Computed values

* Ag2Cr2SiS6 (space group C2/m): MS1 (remark: not the ground state) net spin moment 0.55 Bohr magnetons per atom
* CaIrO3-type NaCoF3 (110), 5.7 Å film: r2SCAN+rVV10 net spin moment 0.60 Bohr magnetons per atom
* Cu3V2O8, (001)-oriented slab, about 12 Å thick: HSE (remark: doubtful) net spin moment 0.08 Bohr magnetons per atom
* HoNiBi (space group F-43m): PBEsol+SOC net spin moment 1.23 Bohr magnetons per atom